Calculated properties

r2SCAN run on RuSi in P63/mmc (remark: doubtful) finished: mean Fermi velocity ⟨vF⟩ = 2.360 10⁵ m/s